{"compound": "Pd2CuBi", "space_group": "P-6m2", "method": "GGA-PBEsol", "density [g/cm³]": 10.70, "mean distance to the nearest neighbour [Å]": 2.633, "lattice constant a [Å]": 3.998, "lattice constant c [Å]": 5.443, "mean distance from the Bi site to its 6 nearest neighbours [Å]": 2.714}
{"compound": "VO2", "space_group": "I4_1/amd", "method": "GGA-PBE", "density [g/cm³]": 4.163, "mean distance to the nearest neighbour [Å]": 1.925, "lattice constant a [Å]": 3.771, "lattice constant c [Å]": 9.308, "mean distance from the V site to its 6 nearest neighbours [Å]": 1.929, "measured": "VO2 (P21/c): density = 4.65 g/cm³"}
{"compound": "Zn5S4Se", "space_group": "R3m", "method": "GGA-PBE", "density [g/cm³]": 4.260, "mean distance to the nearest neighbour [Å]": 2.366, "lattice constant a [Å]": 3.890, "lattice constant c [Å]": 47.67, "mean distance from the Zn site to its 4 nearest neighbours [Å]": 2.383}
{"compound": "Au3Ag2Cu2Al2", "space_group": "P3m1", "method": "GGA-PBEsol", "density [g/cm³]": 12.00, "mean distance to the nearest neighbour [Å]": 2.628, "lattice constant a [Å]": 4.383, "lattice constant c [Å]": 8.218, "mean distance from the Al site to its 14 nearest neighbours [Å]": 2.890}
{"compound": "SrTiO3", "space_group": "R3m", "method": "GGA-PBE", "density [g/cm³]": 4.940, "mean distance to the nearest neighbour [Å]": 2.059, "lattice constant a [Å]": 5.581, "lattice constant c [Å]": 6.859, "mean distance from the Sr site to its 12 nearest neighbours [Å]": 2.795, "measured": "SrTiO3 (Pm-3m): density = 5110 kg/m³, or 5.11 g/cm³ (298 K)"}
{"compound": "SrCaHf2O6", "space_group": "I-42m", "method": "GGA-PBEsol", "density [g/cm³]": 7.386, "mean distance to the nearest neighbour [Å]": 2.152, "lattice constant a [Å]": 5.639, "lattice constant c [Å]": 8.211, "mean distance from the Hf site to its 6 nearest neighbours [Å]": 2.061}
{"compound": "Mg3Cu4O7", "space_group": "R3m", "method": "GGA-PBE", "density [g/cm³]": 4.381, "mean distance to the nearest neighbour [Å]": 1.967, "lattice constant a [Å]": 3.236, "lattice constant c [Å]": 55.04, "mean distance from the Cu site to its 4 nearest neighbours [Å]": 1.972}
{"compound": "WMoO4", "space_group": "P-42_1m", "method": "GGA-PBEsol", "density [g/cm³]": 8.620, "mean distance to the nearest neighbour [Å]": 1.980, "lattice constant a [Å]": 4.917, "lattice constant c [Å]": 5.478, "mean distance from the Mo site to its 6 nearest neighbours [Å]": 2.043}
{"compound": "GaP", "space_group": "P-6m2", "method": "GGA-PBEsol", "density [g/cm³]": 4.891, "mean distance to the nearest neighbour [Å]": 2.578, "lattice constant a [Å]": 3.575, "lattice constant c [Å]": 3.090, "shortest distance from Ga to another atom [Å]": 2.578, "measured": "GaP (zinc blende, F-43m): density = 4.138 g/cm³"}
{"compound": "cubic LaAlO3", "space_group": "Pm-3m", "system": "(001) biaxial strain, ε = -2.25%", "method": "GGA-PBEsol", "density [g/cm³]": 6.814, "mean distance to the nearest neighbour [Å]": 2.011, "shortest distance from O to its first shell of neighbours [Å]": 1.843, "longest distance from O to its first shell of neighbours [Å]": 1.918, "strain normal to the (001) plane [%]": 1.715, "measured": "unstrained LaAlO3 (rhombohedral perovskite, R-3c): density = 6.51 g/cm³"}
{"compound": "Pd8In3Bi", "space_group": "P-6m2", "method": "GGA-PBE", "density [g/cm³]": 11.00, "mean distance to the nearest neighbour [Å]": 2.721, "lattice constant a [Å]": 4.630, "lattice constant c [Å]": 11.42, "mean distance from the Pd site to its first shell of neighbours [Å]": 2.960}
{"compound": "SrCaCr2O5", "space_group": "Pmmm", "method": "GGA-PBEsol", "remark": "not the ground state", "density [g/cm³]": 4.872, "mean distance to the nearest neighbour [Å]": 2.032, "lattice constant a [Å]": 3.691, "lattice constant b [Å]": 5.364, "lattice constant c [Å]": 5.365, "mean distance from the Cr site to its first shell of neighbours [Å]": 1.887}